CsCo20Ge6 (space group P-3m1)
functional: r2SCAN
bulk modulus: 124 GPa